First-principles data

formula; symmetry; theory; remark; result
beta-HfF4; -; r²SCAN+rVV10//rev-vdW-DF2; "not checked against measurements; has imaginary modes"; harmonic formation enthalpy at 298 K relative to solid Hf and gaseous F2 at 1 bar -4.101 eV per atom
Ta2Si; I4/mcm; RPBE//rev-vdW-DF2; -; enthalpy of formation at 298 K (harmonic approximation) -0.550 eV per atom
IrF6; Pnma; optB88-vdW//rev-vdW-DF2; "not checked against measurements; open d shells are described poorly without a U"; harmonic formation enthalpy at 298 K relative to solid Ir and gaseous F2 at 1 bar -1.566 eV per atom
Hf3Si2; P4/mbm; rev-vdW-DF2; -; enthalpy of formation at 298 K (harmonic approximation) -0.785 eV per atom
VF3; R-3c; rev-vdW-DF2; "not checked against measurements; open d shells are described poorly without a U"; harmonic formation enthalpy at 298 K relative to solid V and gaseous F2 at 1 bar -2.951 eV per atom
orthorhombic PdSi; -; RPBE//rev-vdW-DF2; counts from a falsely ferromagnetic state of an element; enthalpy of formation at 298 K (harmonic approximation) -0.510 eV per atom
WC-type RuC; -; RPBE//rev-vdW-DF2; "not checked against measurements; has imaginary modes"; enthalpy of formation at 298 K (harmonic approximation) 0.604 eV per atom
Ti3B4; Immm; rev-vdW-DF2; not checked against measurements; enthalpy of formation at 298 K (harmonic approximation) -0.966 eV per atom
δ-Ni2Al3; -; optB88-vdW//rev-vdW-DF2; -; enthalpy of formation at 298 K (harmonic approximation) -0.644 eV per atom
rock salt HfN; -; rev-vdW-DF2; not checked against measurements; harmonic formation enthalpy at 298 K relative to solid Hf and gaseous N2 at 1 bar -1.852 eV per atom
β-PtI2; -; rev-vdW-DF2; not checked against measurements; harmonic formation enthalpy at 298 K relative to solid Pt and gaseous I2 at 1 bar -0.367 eV per atom
delta′-NbN; -; r²SCAN+rVV10//rev-vdW-DF2; not checked against measurements; harmonic formation enthalpy at 298 K relative to solid Nb and gaseous N2 at 1 bar -1.389 eV per atom